* amorphous InGaZnO4 of low density (5.24 g/cm³), O atom (bonded to 1 In, 1 Ga and 1 Zn; to 1 In, 1 Ga and 2 Zn without the defect; 2.06 Å from the defect) at interstitial H (charge +1; as a hydroxyl; nearest metals Ga at 2.4 Å, Zn at 2.5 Å, In at 2.9 Å, Zn at 2.9 Å and Zn at 3.0 Å): DFT (r2SCAN) (remark: not checked against measurements; a learned potential made the glass; includes a lasting rearrangement of the glass; without the cell's charged background, about 0.2 eV higher per unit of positive charge; with the core hole its sign may differ) initial-state O 1s binding-energy shift (relative to its element's mean in the defect-free film) -0.10 eV, initial-state O 1s binding-energy shift (relative to the same atom without the defect) -0.15 eV